First-principles data

| Compound | Space group | Functional | Remark | Formation energy from the elements [eV/atom] |
|---|---|---|---|---|
| Li2SnGeSe4 | Cm | HSE06 hybrid DFT | - | -0.8 |
| GaAl2N2P | I-4m2 | PET-OMat-S (machine-learned potential) | - | -0.7 |
| ordered W0.375Mo0.625 | P4/mmm | HSE06 hybrid DFT | - | 0.0 |
| Au2MgZnAs2 | P-4m2 | rev-vdW-DF2 | - | -0.1 |
| LiTlI2 | Cmcm | r2SCAN+rVV10+SOC | - | -1.2 |
| Sc3As2 | R-3m | r2SCAN+D3(BJ)+SOC | - | -1.2 |
| TaNbP2O10 | Amm2 | WC | - | -2.4 |
| CdAl2SeTe3 | P1 | r2SCAN+D4 | doubtful: it includes the strain energy of another functional's geometry | -0.7 |
| VCuPd2 | I-4m2 | r2SCAN meta-GGA | - | -0.2 |
| Ba2NiCu | R3m | r2SCAN meta-GGA | - | 0.0 |
| Ba4AsP | P4/mmm | HSE06 hybrid DFT | - | -1.0 |
| IrSnTe4 | C2/m | rev-vdW-DF2 | doubtful: it includes the strain energy of another functional's geometry | -0.2 |
| yttrium hypocarbide (Y2C) | P63/mmc | DFT (PBEsol) | - | -0.3 |
| CsK2H6N3 | Cm | PET-OMat-S (machine-learned potential) | - | -0.4 |
| BaBe2P2 | I4/mmm | r2SCAN meta-GGA | - | -0.9 |
| Ta4SnC2P | P-6m2 | HSE06 hybrid DFT | - | -0.7 |